Computed values

| formula | symmetry | case | method | remark | result |
|---|---|---|---|---|---|
| zinc-blende-type Al0.83Sc0.17N alloyed with Y at a cation fraction of 16.7% | - | unstressed, disorder represented by a single Al32Sc8Y8N48 quasirandom cell | r2SCAN+rVV10 | the same calculation in HSE06 missed its lab check | calculated band gap (counting any defect levels) 3.04 eV |
| C–Cs pair (neutral atoms, isolated) | - | lowest state found, E(AB) − E(A) − E(B) | scalar-relativistic LDA | not checked against measurements | interaction energy (0.15 Å apart) 10705.4 eV; interaction energy (0.2 Å apart) 6179.2 eV; interaction energy (0.25 Å apart) 3822.6 eV; interaction energy (0.3 Å apart) 2517.6 eV; interaction energy (0.35 Å apart) 1753.3 eV; interaction energy (0.4 Å apart) 1269.8 eV |
| amorphous In-Ga-Zn oxide (In:Ga:Zn = 1:1:4) | - | O atom (bonded to 1 In and 3 Zn; 3.95 Å from the defect) at interstitial H (charge -1; as a hydroxyl; nearest metals Zn at 2.4 Å, Zn at 2.5 Å, Ga at 2.5 Å, Ga at 2.8 Å and In at 3.2 Å) | HSE06 on r2SCAN geometries | such values missed their lab check; a learned potential made the glass; it may ionize in a larger cell; metals trap two of the electrons, and in HSE06 such forms are almost never as stable as charge +1; includes a lasting rearrangement of the glass | quadrupole coupling C_Q of ¹⁷O -1.80 MHz |
| Mo2N(001) slab (β phase, Mo/N termination) with Mo(NH)I4 adsorbed | - | - | rev-vdW-DF2 | a pose with a barely broken bond is lower; close to its periodic image, so may depend on the cell's size; some starts fell apart, so it may be short-lived | shortest bond from adsorbate Mo to surface N 2.16 Å; shortest bond from adsorbate Mo to surface Mo 2.60 Å; shortest bond from adsorbate I to surface Mo 2.81 Å; shortest bond from adsorbate N to surface Mo 1.97 Å; longest Mo-I bond length within the adsorbate 3.15 Å; Mo-N bond length within the adsorbate 1.95 Å |
| H adatom on CsCl-type RhAl(110), one per surface cell | - | surface unit cell of area 100 Å² | r2SCAN + Boltzmann transport | this method missed its lab check on pure metals; a wider cell would probably scatter more | diffuseness 1 - p of electron scattering (share of drift momentum lost, 0 if specular) 0.111; added resistivity times thickness per surface of a thick film (averaged over current directions) 3.14 μΩ cm nm; added resistivity times thickness per surface of a thick film (current along [001]) 2.08 μΩ cm nm; added resistivity times thickness per surface of a thick film (current along [1-10]) 4.26 μΩ cm nm; diffuse-scattering cross-section per defect 0.9 Å²; rise in resistivity times thickness over the clean surface's, scaled to one defect per nm² 0.24 μΩ cm nm |
| cubic AlNi | Pm-3m | [211] tensile deformation with full transverse and shear relaxation | DFT (r2SCAN) | - | transverse strain (perpendicular to the load and to [01-1], at 15% tensile strain) -1.2 %; transverse strain (perpendicular to the load and to [01-1], at 17.5% tensile strain) -1.2 %; transverse strain (perpendicular to the load and to [01-1], at 18.1% tensile strain) -1.2 %; transverse strain (perpendicular to the load and to [01-1], at 18.8% tensile strain) -1.3 %; transverse strain (perpendicular to the load and to [01-1], at 20% tensile strain) -1.2 %; transverse strain (perpendicular to the load and to [01-1], at 21.3% tensile strain) -1.1 % |
| Mn at the Σ3 (111)[1-10] symmetric tilt grain boundary in bcc Mo | - | substitutional (Mo replaced), solute loading 5.82 atoms per nm² | PBEsol + Landauer transport | the same calculation in r2SCAN missed its lab check on pure metals' clean boundaries; the functionals differ widely on the added resistance; what a magnetic solute adds depends strongly on the functional; the functionals differ on the solute's moment; may not be converged; its magnetic state is unsure | specific resistance added to the clean boundary's 0.34 fΩ m²; specific resistance 1.11 fΩ m²; mean electron reflection probability 58.2 %; Landauer conductance per area 0.5228 ×10¹⁵ S/m² |
| bare TiN(100) slab | - | reaction Mo(cht)(CO)3 → Mo(cht)(CO)2* + CO* (Mo(cht)(CO)3 = tricarbonyl(cycloheptatriene)molybdenum) at a full inhibitor layer of butylphosphonic acid (bound by BuPO3H2 → PC4H10O3* + ½ H2; 5.6 per nm²), 1.78 nm² supercell, gas pressure 10 Pa | transition-state theory on rev-vdW-DF2//r2SCAN+rVV10 | not checked against measurements; a surface atom is drawn up, over an unknown barrier; from a constrained structure, not a true saddle; its electronic state is in doubt; the final products' energy is unknown; with estimated vibrations | log10 of the net rate per site in s⁻¹, ignoring competing reactions (150 °C) -110.8; log10 of the net rate per site in s⁻¹, ignoring competing reactions (250 °C) -90.3; log10 of the net rate per site in s⁻¹, ignoring competing reactions (350 °C) -76.3 |